{"formula": "tetragonal AuPtW (100) surface", "sg": "No. 129", "case": "t_film = 4.2 Å", "xc": "TM", "remark": "doubtful", "near-Fermi-level density of states (DOS, window half-width ≈ 0.2 eV) [states/eV per atom]": 0.726}
{"formula": "Sr5BiAs2", "sg": "Fmmm", "case": "Zn substituting for As, 1 in 8", "xc": "PBEsol", "ΔE_sub [eV]": 3.06}
{"formula": "orthorhombic SnCuBaSb (001) surface", "sg": "No. 63", "case": "t_film = 12.0 Å", "xc": "HSE06", "remark": "doubtful: it includes the strain energy of another functional's geometry", "γ_surf [J m⁻²]": 0.51}
{"formula": "tetragonal PaP2 (protactinium diphosphide)", "sg": "No. 129", "case": "Y_{Pa} defect, 1 of 8 replaced", "xc": "r2SCAN", "remark": "doubtful", "near-Fermi-level density of states (DOS, window half-width ≈ 0.4 eV) [states/eV per atom]": 0.583}
{"formula": "L12 GaFe3", "case": "Ag_{Fe} defect, 1 of 24 replaced", "xc": "PBEsol+DMFT", "largest long-lived d-shell local moment in the paramagnetic state [μ_B]": 1.889, "max. instantaneous d moment [μ_B]": 2.380}
{"formula": "alpha-nickel(II) molybdate", "case": "In_{Ni} defect (site 2 of 2), 1 of 4 replaced", "xc": "PBEsol", "M_tot per cell [μ_B]": 5, "max. atomic spin moment m_s [μ_B]": 1.450}
{"formula": "hexagonal BaLiP", "sg": "No. 187", "xc": "r2SCAN", "volume per atom [A^3/atom]": 25.4}
{"formula": "Zn3Hf2", "case": "slab cut parallel to the (001) plane, ≈8 Å thick, Zn → Hg substitution at the outermost Zn sites", "xc": "PBEsol", "average distance from each atom to its closest neighbor [Å]": 2.694, "z_max − z_min of the atomic positions [Å]": 7.461, "distance from a substituted site to the nearest host atom in the film [Å]": 2.804}
{"formula": "orthorhombic BiSnAu3Sb", "sg": "No. 63", "xc": "HISS", "volume per atom [A^3/atom]": 24.0}
{"formula": "rhombohedral Cd7Se5Te2", "sg": "No. 160", "case": "Li_{Cd} defect (site 7 of 7), 1 of 21 replaced", "xc": "r2SCAN", "lattice parameter a [Å]": 4.393, "unit cell dimension c [Å]": 76.17, "mean dopant–neighbour distance over the 4 closest atoms [Å]": 2.636, "relative variation of the volume per atom [%]": -0.906}
{"formula": "tetragonal CuNi6Al", "sg": "No. 123", "xc": "r2SCAN", "total magnetic moment per atom [μ_B/atom]": 0.36}
{"formula": "Au2Al", "sg": "I41/amd", "case": "neutral H interstitial, 30-atom cell", "xc": "r2SCAN", "near-Fermi-level density of states (DOS, window half-width ≈ 0.4 eV) [states/eV per atom]": 0.272}
{"formula": "tetragonal Zr3GeO8", "sg": "No. 121", "case": "Li_{Zr} defect (8-fold site), 1 of 6 replaced", "xc": "r2SCAN", "ΔE_sub [eV]": 12.36}
{"formula": "cubic OsGe", "sg": "No. 198", "xc": "TPSS", "volume per atom [A^3/atom]": 14.5}
{"formula": "Sc4InBiO", "sg": "P21/m", "case": "neutral Sc vacancy (site 2 of 3), 28-atom cell", "xc": "HSE06", "near-Fermi-level density of states (DOS, window half-width ≈ 0.4 eV) [states/eV per atom]": 0.574}
{"formula": "monoclinic Sr2Te3Se3", "sg": "No. 8", "xc": "r²SCAN+rVV10", "strong optical absorption onset E_onset at 10 μm⁻¹ [eV]": 1.669, "power reflection coefficient at 589 nm [%]": 45.95, "n(589 nm)": 4.601, "k (589 nm)": 1.637, "n(193 nm)": 1.518, "k (193 nm)": 1.745}
{"formula": "MgPt2Al", "sg": "P4/mmm", "case": "(110) surface, 4.1 Å film", "xc": "HSE06", "near-Fermi-level density of states (DOS, window half-width ≈ 0.2 eV) [states/eV per atom]": 0.373}
{"formula": "ScZnVO4", "sg": "Imma", "case": "N substituting for O (next to 2 Sc, 1 V and 1 Zn), 1 in 16", "xc": "HSE06", "M_tot per cell [μ_B]": 7, "max. atomic spin moment m_s [μ_B]": 1.843}
{"formula": "tetragonal NiCo3Si4", "sg": "No. 123", "xc": "PBEsol", "near-Fermi-level density of states (DOS, window half-width ≈ 0.4 eV) [states/eV per atom]": 0.661, "spin polarisation in the vicinity of the Fermi level [%]": -17.57, "max. atomic spin moment m_s [μ_B]": 0.393}
{"formula": "tetragonal BiSn2Ga (110) surface", "sg": "No. 122", "case": "t_film = 4.5 Å", "xc": "MACE-MPA-0 (machine-learned potential)", "γ_surf [J m⁻²]": 0.31}
{"formula": "tetragonal Cu2ScO4", "sg": "No. 88", "case": "V_{Sc}^{0} defect, 28-atom host supercell", "xc": "r2SCAN", "near-Fermi-level density of states (DOS, window half-width ≈ 0.4 eV) [states/eV per atom]": 0.300, "spin polarisation in the vicinity of the Fermi level [%]": 8.12, "M_tot per cell [μ_B]": 0.270, "max. atomic spin moment m_s [μ_B]": 0.054}
{"formula": "tetragonal CuNi2Ru (110) surface", "sg": "No. 123", "case": "t_film = 7.3 Å", "xc": "PBEsol", "γ_surf [J m⁻²]": 2.67}
{"formula": "ScRhCoIn", "sg": "F-43m", "case": "(110) surface, 4.4 Å film", "xc": "HSE06", "near-Fermi-level density of states (DOS, window half-width ≈ 0.2 eV) [states/eV per atom]": 0.504}
{"formula": "HfTaV2Ge2", "sg": "P4mm", "case": "Sc substituting for Hf, 1 in 4", "xc": "r²SCAN+D3(BJ)-ATM", "near-Fermi-level density of states (DOS, window half-width ≈ 0.4 eV) [states/eV per atom]": 0.419}
{"formula": "tetragonal BiLaO4", "sg": "No. 88", "xc": "PBEsol", "volume per atom [A^3/atom]": 14.7}
{"formula": "monoclinic Mg2BrI3", "sg": "No. 6", "case": "free-standing 2D crystal, 1-layer-thick film", "xc": "LDA", "cleavage energy E_cl [J m⁻²]": 0.17}
{"formula": "monoclinic Bi2FeF8", "sg": "No. 12", "xc": "BEEF-vdW", "total magnetic moment per atom [μ_B/atom]": 0.36}
{"formula": "TiMoSe3Te", "sg": "P3m1", "case": "neutral Te-on-Se antisite (site 3 of 3), 24-atom cell", "xc": "r2SCAN", "near-Fermi-level density of states (DOS, window half-width ≈ 0.4 eV) [states/eV per atom]": 0.333}
{"formula": "orthorhombic Al6W5", "sg": "No. 65", "xc": "PET-OMAD-S (machine-learned potential)", "heat of formation [eV per atom]": 0.06}
{"formula": "rhombohedral PdSrF6 (11-20) surface", "sg": "No. 166", "case": "t_film = 10.9 Å", "xc": "HISS", "EA [eV]": 6.18}
{"formula": "orthorhombic PbO2 (lead(IV) oxide)", "sg": "No. 62", "case": "(001) slab, t_film = 5.6 Å", "xc": "BEEF-vdW", "remark": "doubtful: it includes the strain energy of another functional's geometry", "γ_surf [J m⁻²]": 1.13}
{"formula": "monoclinic AuCaSrP", "sg": "No. 8", "xc": "DD-PBE0", "theoretical E_gap [eV]": 0.93}